{"formula": "hexagonal boron nitride", "case": "point defect H_i, at the measured lattice, charge 0, spin 1/2, about C3v symmetry, nucleus: B with 1 H at 1.37 Å and 3 N at 1.48 Å, 1.37 Å from the atom with the most spin", "xc": "HSE06", "remark": "this charge is never the stable one; in a test radical the isotropic part was over 25% off the all-electron value", "A(¹¹B) principal value (smallest in magnitude) [MHz]": -10.4, "intermediate-magnitude principal value of A(¹¹B) [MHz]": -37.0, "¹¹B hyperfine tensor eigenvalue of largest magnitude [MHz]": -37.0, "core polarisation term of the ¹¹B isotropic HFCC [MHz]": -5.97}